At the ωB97M-V/SMD//B3LYP-D4 level, the aqueous H<sub>2</sub>O<sub>2</sub> etch step on an oxidized Zr nitride surface (cluster Zr(OH)<sub>3</sub>-NHZr(OH)<sub>3</sub>, Zr-N bond broken, O-O bond kept) (3 additional explicit waters, etchant concentration 1 mol/L, via initial coordination of the entering group to the metal) (remark: this method missed its lab check; includes the metal's uptake of water; the metal may hold too few waters; forms with a further bridge, which can be much lower, were left out) shows an electronic energy of the fourth transition state relative to the separated reactants (Zr-N breaks and H transfer) of -175.8 kJ/mol.

At the ωB97M-V/SMD//B3LYP-D4 level, aqueous Si–N hydrolysis (cluster: SiF<sub>3</sub>-NHCH<sub>3</sub>, model for: SiCN, reagent: H2O, assisting species: H<sub>3</sub>PO<sub>4</sub>) (associative pathway, 3 additional explicit waters, etchant concentration 1 mol/L) (remark: this method missed its lab check) shows an electronic energy of the fourth transition state relative to the separated reactants (Si-O breaks and H transfer) of -83.6 kJ/mol, an electronic energy of the adduct formed as the fourth intermediate, taking the reactants at infinite separation as zero of -122.2 kJ/mol, an electronic energy ΔE of transition state 5 (Si–N scission) with respect to the free reactants of -59.7 kJ/mol and an E<sub>elec</sub>(PC) rel. to isolated reactants of -148.1 kJ/mol.

According to ωB97M-V/SMD//B3LYP-D4, the wet-etch step in which NH<sub>3</sub> in water breaks the Si-O bond of the SiO<sub>2</sub> cluster model Si(OSiH<sub>3</sub>)<sub>3</sub>-OH (associative pathway, 3 additional explicit waters, etchant concentration 1 mol/L) (remark: this method missed its lab check) has an electronic energy of the fourth transition state (Si–O bond breaking) with respect to the isolated reactants of 24.3 kJ/mol and an E<sub>elec</sub>(PC) rel. to isolated reactants of 3.3 kJ/mol.

According to ωB97M-V/SMD//B3LYP-D4, the aqueous cleavage of the B-N bond of B(NH2)(OH)-NHB(NH2)2 (a cluster model of boron nitride) by water (helped by H3PO4) (3 further explicit waters, etchant at 1 mol/L, associative path) (remark: this method missed its lab check) has an electronic energy of the fourth transition state (B–N bond breaking) with respect to the isolated reactants of -79.0 kJ/mol and an E<sub>elec</sub>(PC) rel. to isolated reactants of -136.0 kJ/mol.

At the ωB97M-V/SMD//B3LYP-D4 level, the aqueous cleavage of the Si-Si bond of SiF3-Si(SiH3)(GeH3)2 (a cluster model of SiGe) by HF2⁻ (3 further explicit waters, etchant at 1 mol/L, associative path) (remark: this method missed its lab check) shows an electronic energy of the fourth transition state relative to the separated reactants (Si-O forms and H transfer) of -56.8 kJ/mol, an electronic energy of the fourth intermediate relative to the separated reactants (with the bond broken and a new group on the center) of -85.2 kJ/mol, an electronic energy of the fifth transition state relative to the separated reactants (2 H transfers) of -42.0 kJ/mol and an E<sub>elec</sub>(PC) rel. to isolated reactants of -213.0 kJ/mol.